First-principles data

PET-OMat-S (machine-learned potential) run on CuAgGa2Se2Te2 [P1] finished: mean atomic volume = 27 Å3/atom
r2SCAN+rVV10 run on magnesium cadmium telluride Mg5CdTe6 [Pm, monoclinic] (remark: doubtful: it includes the strain energy of another functional's geometry) finished: alloy formation enthalpy from the R3m parent compounds MgTe and CdTe = 0.707 meV/atom
HSE06 hybrid DFT run on MgBe4S2Se3 [R3m, rhombohedral] finished: theoretical direct gap Eg,dir = 4.620 eV
DSH run on HgZn4Se4Te [Imm2, orthorhombic] finished: theoretical direct gap Eg,dir = 1.716 eV